DFT results

r2SCAN+rVV10 run on NiSnP2S6 (space group R3) finished: interlayer sliding barrier = 1.39 meV/Å^2